Q: What does r2SCAN give for La2Ni8As [Amm2]?
A: The electronic DOS at the Fermi energy is 0.68 per eV per atom.

Q: What does r2SCAN give for NiIn3 [Pnma]?
A: The electronic DOS at the Fermi energy is 0.34 per eV per atom.

Q: What does r2SCAN give for Mo3 Nb3 Si2 [R32]?
A: The electronic DOS at the Fermi energy is 0.35 per eV per atom.

Task: estimate the r2SCAN result for B2 C1 La1 [Pbam].
Answer: electronic DOS at the Fermi energy 0.20 per eV per atom